| compound | space group | system | method | remark | result |
|---|---|---|---|---|---|
| monoclinic ZrO<sub>2</sub> | P2<sub>1</sub>/c | chlorine–tantalum defect pair (Cl<sub>O</sub>–Ta<sub>Zr</sub>), charge 0, spin 1, on the O site with 3 Zr at a mean 2.09 Å, about C1 symmetry, nucleus: O with 3 Zr at 2.15 to 2.21 Å and 1 Ta at 2.16 Å, 2.16 Å from the atom with the most spin | PBEsol on HSE06 geometries | - | isotropic ¹⁷O hyperfine constant A<sub>iso</sub> 0.35 MHz; anisotropic part b of the ¹⁷O hyperfine interaction (A∥ = a<sub>iso</sub> + 2b) 2.31 MHz; net unpaired spin inside the atomic Voronoi polyhedron 0.082 electrons |
| aqueous cleavage of the Si-O bond of Si(CH<sub>3</sub>)<sub>2</sub>-O in the ring Si(CH<sub>3</sub>)<sub>2</sub>O(SiH<sub>2</sub>O) (a cluster model of a low-k organosilicate) by HF | - | 3 extra explicit H2O, [etchant] = 1 M, associative pathway | B3LYP-D4/C-PCM | this method missed its lab check; a structure keeps a stray imaginary mode | ΔG at 25 °C from the lower to the upper of the two points defining the ωB97M-V barrier 36.8 kJ/mol |
| vacuum-separated HfO<sub>2</sub> (001) slab containing 6 cation planes and constructed from the antipolar orthorhombic structure (space group Pbca) | - | Miller indices referred to the 10.0 × 5.2 × 5.0 Å cell, unpassivated, 1 La_Hf + 1 H_i per 52 Å² surface cell, dopants in the second cation layer | r2SCAN+rVV10 | not checked against measurements; includes a move of the H to the surface; the k-mesh can miss a band edge | IP (surface near the dopants) 6.09 eV; ionisation energy of the far face 7.08 eV; electron affinity of the surface near the dopants 2.13 eV; EA (far face) 3.12 eV; calculated energy gap (counting any surface states) 4.0 eV |
| (Bi, Na) co-doped SrZrO<sub>3</sub> perovskite (1 Bi and 1 Na on Sr sites per 8 f.u.) | - | most stable configuration found, fully relaxed, P1 symmetry, pseudocubic a ≤ b ≤ c | PBEsol | the same calculation in PBEsol on the r2SCAN+rVV10 structure missed its lab check; functionals give different space groups | ε<sub>∞</sub>,aa 4.89; ε^∞_bb 4.84; high-frequency dielectric constant along c 4.82 |
| substitutional Mg at the Σ5(210)[001] symmetric tilt grain boundary in fcc Cu | - | boundary area 0.14 nm² per magnesium atom, laterally clamped tension normal to the boundary at 0 K, bicrystal with 30 sites, least width 3.6 Å, boundary spacing 12 Å, clean bicrystal length as gauge length, tension counted positive | PBEsol | not fully relaxed | σ<sub>n</sub> at ε = 24% 8.5 GPa |
| hydroxylated α-cristobalite SiO<sub>2</sub>(101) (single silanols, 4.9 OH/nm²) | - | reaction O-Al(OH)(OiPr)* + H2O → O-Al(OH)2* + iPrOH (co-reactant's ligand exchange; following O-H* + AlMe2(OiPr) → O-AlMe(OiPr)* + CH4 and then O-AlMe(OiPr)* + H2O → O-Al(OH)(OiPr)* + CH4; the grafted Al is bonded to one O and one OH of the surface), simulation cell of area 1.63 nm² | r2SCAN+rVV10 | - | TS bond length of the new Al-O bond 1.81 angstrom; H-O distance at the transition state (a bond that the reaction forms, shorter of two) 1.14 Å; H-O distance at the transition state (a bond that the reaction forms, longer of two) 1.28 Å; transition-state O-H bond length, shorter of the two bonds broken 1.14 angstrom; interatomic O-H distance at the TS for the longer of two bonds that break 1.30 angstrom; saddle-point distance R(Al···O) of the bond broken in the reaction 1.84 angstrom |
| the gas-phase protolysis AlCl3 + PH3 → Al(PH2)Cl2 + HCl | - | - | transition-state theory with Eckart tunneling on ωB97M-V//ωB97X-D3(BJ) | this method missed its lab check on rates | log10 per-collision reaction probability (HPL, 100 °C) -17.5; log10 per-collision reaction probability (HPL, 200 °C) -14.6; log10 per-collision reaction probability (HPL, 300 °C) -12.7; log10 per-collision reaction probability (HPL, 400 °C) -11.3 |
| Mg on Zr's site in amorphous Cu50Zr50 | - | mean over sites | PBEsol on r2SCAN geometries | not checked against measurements; a learned potential made the glass; only 1 site gave a value | site-substitution energy against elemental bulk Mg and Zr 0.16 eV |